Calculated properties

LiAuTiMg (F4̄3m) was studied in r²SCAN+SOC, where its volume equals 16.1 Å³ per atom.